Calculated properties

| Formula | Symmetry | Functional | Result |
|---|---|---|---|
| CaMgGe₂S₆ | C2/c | r²SCAN | me* along [101̄] 0.37 m₀; electron m* at 24° relative to the a–b plane normal 0.67 m₀; electron effective mass me* along the b direction 0.85 m₀ |
| NiRh₂Pd₂ | P3̄m1 | r²SCAN | bare conduction-electron plasma energy Ep 6.11 eV; smallest principal value of unscreened ħω_p 4.70 eV; lowest plasmon energy 8.66 eV; negative of the ratio of the real to the imaginary part of the permittivity at 633 nm 0.49; αs (opaque sample) 25 %; T_vis of a 10 nm film 14 % |